interstitial O near the SiO$_{2}$ interfaces with the +c and −c polar faces of 4H-SiC (interface model 3), 0.7 Å into the amorphous SiO2 from interface 1, the Si face, (0001), of 4H-SiC against SiO2, bonded to 1 C + 1 Si at charge +2, bonded to 2 Si at charge -2
functional: TASK
remark: one site in one model; a metastable level in HSE06; the same calculation in HSE06 missed its lab check
transition level above valence band of 4H-SiC (+2/+1): 0.21 eV